Calculations on V6Zn7 in R-3m with r2SCAN meta-GGA yield a Drude plasma frequency of 1.95 eV, a Fermi velocity vF (rms) of 1.95 ×10⁵ m/s, a ρ0 × λ of 27.6 ×10⁻¹⁶ Ω m², a min. plasma freq. of 1.75 eV, an ωp,max of 2.04 eV and a product of resistivity and electron mean free path along the most favourable axis of 24.0 ×10⁻¹⁶ Ω m².

Calculations on Ti4VSi3 in I4/mcm with r2SCAN meta-GGA yield a Drude plasma frequency of 2.53 eV, a Fermi velocity vF (rms) of 2.33 ×10⁵ m/s, a ρ0 × λ of 19.2 ×10⁻¹⁶ Ω m², a min. plasma freq. of 1.96 eV, an ωp,max of 3.39 eV and a product of resistivity and electron mean free path along the most favourable axis of 11.5 ×10⁻¹⁶ Ω m².

Calculations on Ca2PdAu3Zn4 in P-4m2 with r2SCAN meta-GGA yield a Drude plasma frequency of 4.76 eV, a Fermi velocity vF (rms) of 6.54 ×10⁵ m/s, a ρ0 × λ of 15.5 ×10⁻¹⁶ Ω m², a min. plasma freq. of 4.47 eV, an ωp,max of 4.90 eV and a product of resistivity and electron mean free path along the most favourable axis of 14.0 ×10⁻¹⁶ Ω m².

Calculations on Y3Ni4Cu2 in C2/m with r2SCAN meta-GGA yield a Drude plasma frequency of 3.14 eV, a Fermi velocity vF (rms) of 3.32 ×10⁵ m/s, a ρ0 × λ of 17.8 ×10⁻¹⁶ Ω m², a min. plasma freq. of 2.35 eV, an ωp,max of 3.86 eV and a product of resistivity and electron mean free path along the most favourable axis of 12.9 ×10⁻¹⁶ Ω m².

Calculations on Ba2SrGa2 in P-3m1 with r2SCAN meta-GGA yield a Drude plasma frequency of 0.92 eV, a Fermi velocity vF (rms) of 2.75 ×10⁵ m/s, a ρ0 × λ of 188 ×10⁻¹⁶ Ω m², a min. plasma freq. of 0.81 eV, an ωp,max of 0.98 eV and a product of resistivity and electron mean free path along the most favourable axis of 167 ×10⁻¹⁶ Ω m².

With r2SCAN meta-GGA, we obtain for CaAu4Al3 in P4/mmm a Drude plasma frequency of 6.12 eV, a Fermi velocity vF (rms) of 9.07 ×10⁵ m/s, a ρ0 × λ of 12.6 ×10⁻¹⁶ Ω m², a min. plasma freq. of 3.67 eV, an ωp,max of 7.03 eV and a product of resistivity and electron mean free path along the most favourable axis of 9.82 ×10⁻¹⁶ Ω m².

Calculations on La2Pt4ZnAl3 in P-4m2 with r2SCAN meta-GGA yield a Drude plasma frequency of 4.28 eV, a Fermi velocity vF (rms) of 4.28 ×10⁵ m/s, a ρ0 × λ of 12.7 ×10⁻¹⁶ Ω m², a min. plasma freq. of 2.73 eV, an ωp,max of 4.87 eV and a product of resistivity and electron mean free path along the most favourable axis of 9.68 ×10⁻¹⁶ Ω m².

Calculations on YRhGe in P-62m with r2SCAN meta-GGA yield a Drude plasma frequency of 4.10 eV, a Fermi velocity vF (rms) of 6.30 ×10⁵ m/s, a ρ0 × λ of 19.6 ×10⁻¹⁶ Ω m², a min. plasma freq. of 1.30 eV, an ωp,max of 6.86 eV and a product of resistivity and electron mean free path along the most favourable axis of 7.18 ×10⁻¹⁶ Ω m².